Task: estimate the r2SCAN+rVV10 result for alpha-SnO (space group P4/nmm) (remark: doubtful: it includes the strain energy of another functional's geometry).
Answer: energy difference ΔE with respect to the Cmc21 phase -148.0 meV atom⁻¹

Task: estimate the DFT (LDA) result for Hf2S3Se (space group P3m1, trigonal) (remark: doubtful: it includes the strain energy of another functional's geometry).
Answer: formation enthalpy -1.69 eV/atom

Task: estimate the DFT-r2SCAN result for HfTa2Fe (space group P4/mmm, tetragonal).
Answer: average DOS within approximately ±0.2 eV of the Fermi level 0.753 states/eV per atom, mean Fermi velocity ⟨v_F⟩ 4.284 10⁵ m/s, DOS spin polarization near E_F -2.30 % and highest spin moment of any atom 1.437 Bohr magnetons

Task: estimate the GFN1-xTB (tight binding) result for C7Si (space group P3m1, trigonal).
Answer: V/N 6.8 Å³/atom

Q: What does PBE+D3(BJ) give for HfPtSe4 (space group P2/m, monoclinic) (-2.4% biaxial strain in the (100) plane)?
A: The V/N is 21.8 Å³/atom.

Task: estimate the DFT-PBEsol result for a nanosheet of W2MoS4Se2 (+2% biaxial strain in its plane) (remark: doubtful).
Answer: EA 4.37 eV

Q: What does DFT-r2SCAN give for Mn3NiN (space group P4/mmm, tetragonal)?
A: The net magnetization is 1.94 μ_B/atom.

Q: What does DFT-PBEsol give for Zr3HfO8 (space group Pmm2, orthorhombic) (-1.5% uniaxial strain along [100])?
A: The E_strain is 1.971 meV atom⁻¹ and the stress along the uniaxial loading direction (positive for tension) is -3.683 GPa.